First-principles data

[transition-state theory on rev-vdW-DF2//r2SCAN+rVV10] amorphous Si3N4, surface groups: 4.3 NH2/nm² + 4.3 NH/nm², reaction N-H* + HfCpCl3 → N-Hf(C5H5)Cl2* + HCl (HfCpCl3 = trichloro(cyclopentadienyl)hafnium) at a full inhibitor layer of acetylacetone (enol) (bound by Hacac + NH2* → C5H7O2* + NH3; 3.4 per nm²), lateral cell area 1.16 nm², under 10 Pa of gas (remark: not checked against measurements; from a constrained structure, not a true saddle; its edge-sharing tetrahedra may be unusually reactive; one patch of a glass that a learned potential made; the final products' energy is unknown; the slab has a lower form; with estimated vibrations): log10(r_net / s⁻¹) per site at 150 °C, competing reactions neglected = -64.4, log10(r_net / s⁻¹) per site at 250 °C, competing reactions neglected = -52.8, log10(r_net / s⁻¹) per site at 350 °C, competing reactions neglected = -44.9
[transition-state theory on rev-vdW-DF2//r2SCAN+rVV10] Ru(0001) (clean surface), reaction HfCp(NMe2)3 → Hf(C5H5)(NMe2)2* + NMe2* (HfCp(NMe2)3 = (cyclopentadienyl)tris(dimethylamido)hafnium) at a full inhibitor layer of iodoethane (bound by EtI → C2H4* + I* + ½ H2; 2.5 per nm²), lateral cell area 1.57 nm², under 10 Pa of gas (remark: not checked against measurements; from a constrained structure, not a true saddle; the final products' energy is unknown; the inhibitors move aside, over an unknown barrier; with estimated vibrations): log10(r_net / s⁻¹) per site at 150 °C, competing reactions neglected = -29.5, log10(r_net / s⁻¹) per site at 250 °C, competing reactions neglected = -25.2, log10(r_net / s⁻¹) per site at 350 °C, competing reactions neglected = -22.3
[transition-state theory on ωB97M-V//r2SCAN+rVV10] amorphous SiO2 with 4.1 OH per nm², reaction [C11H19O2]* + HfCp(NMe2)3 → NMe2* + [C11H19O2]Hf(C5H5)(NMe2)2* (HfCp(NMe2)3 = (cyclopentadienyl)tris(dimethylamido)hafnium) at a full inhibitor layer of 2,2,6,6-tetramethyl-3,5-heptanedione (enol) (bound by Hthd + OH* → C11H19O2* + H2O; 1.4 per nm²), less one molecule per cell,, 1.45 nm² cell, gas at 10 Pa (remark: not checked against measurements; an unconfirmed saddle; one patch of a glass that a learned potential made; other bonds change too; the slab has a lower form; with estimated vibrations): log10(r_net / s⁻¹) per site at 150 °C, competing reactions neglected = -25.2, log10(r_net / s⁻¹) per site at 250 °C, competing reactions neglected = -21.3, log10(r_net / s⁻¹) per site at 350 °C, competing reactions neglected = -18.7
[transition-state theory on optB88-vdW//r2SCAN+rVV10] amorphous Al2O3 with 7.2×10¹⁴ OH/cm², reaction [C2H5O]* + MoF6 → F* + [C2H5O]MoF5 at a full inhibitor layer of ethanol (bound by EtOH + OH* → C2H5O* + H2O; 5.4 per nm²), lateral cell area 1.11 nm², under 10 Pa of gas (remark: not checked against measurements; a higher saddle may lie on the way; from a constrained structure, not a true saddle; one patch of a glass that a learned potential made; the slab has a lower form; with estimated vibrations): log10(r_net / s⁻¹) per site at 250 °C, competing reactions neglected = 2.5, log10(r_net / s⁻¹) per site at 400 °C, competing reactions neglected = 1.7, log10(r_net / s⁻¹) per site at 550 °C, competing reactions neglected = 1.2